Q: What does HSE06+rVV10 on r2SCAN+rVV10 geometries give for one Pd atom on free-standing monolayer h-BN with a single B vacancy (remark: the same calculation in r2SCAN+rVV10 missed its lab check)?
A: The adsorption energy at the most stable site, relative to the isolated atom (positive = bound) is 5.51 eV, the ETS − E_free atom for penetration through the sheet is -3.87 eV, the energy change from an adatom on the pristine sheet to the most stable site is -4.52 eV and the ETS for penetration vs. adatom on the pristine sheet is -2.88 eV.

Q: What does HSE06+rVV10 on r2SCAN+rVV10 geometries give for one Pd atom on free-standing monolayer 1H-MoSe2 with two Se vacancies, one in each face and as close as they can be (remark: the same calculation in r2SCAN+rVV10 missed its lab check)?
A: The adsorption energy at the most stable site, relative to the isolated atom (positive = bound) is 3.88 eV, the ETS − E_free atom for penetration through the sheet is -1.34 eV, the energy change from an adatom on the pristine sheet to the most stable site is -1.81 eV and the ETS for penetration vs. adatom on the pristine sheet is 0.74 eV.

Task: estimate the r2SCAN+rVV10 result for lone nickel atom on a free-standing one-layer 1T-ZrS2 membrane with one missing S atom in the top face (remark: this method missed its lab check).
Answer: adsorption energy at the most stable site, relative to the isolated atom (positive = bound) 4.78 eV, ETS − E_free atom for penetration through the sheet -2.69 eV, energy at the most stable site relative to bulk Ni 0.07 eV, transition-state energy of through-layer migration, bulk nickel as reference 2.16 eV, energy change from an adatom on the pristine sheet to the most stable site -0.28 eV and ETS for penetration vs. adatom on the pristine sheet 1.81 eV

Q: What does PBEsol on rescaled r2SCAN geometries give for a pair of substitutional titanium atoms on the Cu sublattice of Cu [Fm-3m] (108-atom host supercell) (remark: the same calculation in r2SCAN missed its lab check on indium's pairs in Cu and Ag; the interaction reaches far, so further shells and periodic images may matter)?
A: The maximum binding energy among the configurations examined (attraction positive) is 0.103 eV.

Task: estimate the RPBE on r2SCAN+rVV10 geometries result for lone silver atom on a free-standing one-layer 1T-HfSe2 membrane with one missing Se atom in the top face (remark: the same calculation in r2SCAN+rVV10 missed its lab check).
Answer: adsorption energy at the most stable site, relative to the isolated atom (positive = bound) 2.15 eV, ETS − E_free atom for penetration through the sheet 0.38 eV, energy change from an adatom on the pristine sheet to the most stable site -1.41 eV and ETS for penetration vs. adatom on the pristine sheet 1.12 eV

Task: estimate the DFT (r2SCAN) result for the Al_Si–O_Ni pair with O off-center in NiSi [Pnma] (MnP-type host, 96 lattice sites per supercell, solutes separated by 4.46 Å and their sites by 3.75 Å, no host atom adjacent to both, O next to 3 Si atoms) (remark: not checked against measurements; may include binding to the vacancy beside O).
Answer: binding energy (positive for attraction) 0.073 eV

Q: What does r2SCAN+rVV10 give for one Fe atom on free-standing monolayer 1H-MoTe2 with one Te vacancy in the upper face (remark: this method missed its lab check)?
A: The adsorption energy at the most stable site, relative to the isolated atom (positive = bound) is 4.31 eV, the ETS − E_free atom for penetration through the sheet is -1.43 eV, the energy at the most stable site relative to bulk Fe is 0.57 eV, the transition-state energy of through-layer migration, bulk iron as reference is 3.46 eV, the energy change from an adatom on the pristine sheet to the most stable site is -2.77 eV and the ETS for penetration vs. adatom on the pristine sheet is 0.11 eV.

Task: estimate the r2SCAN+rVV10 result for one Ni atom on free-standing pristine graphene, at 4% biaxial tension (remark: this method missed its lab check).
Answer: adsorption energy at the most stable site, relative to the isolated atom (positive = bound) 1.66 eV, ETS − E_free atom for penetration through the sheet 3.11 eV, energy at the most stable site relative to bulk Ni 3.19 eV and transition-state energy of through-layer migration, bulk nickel as reference 7.96 eV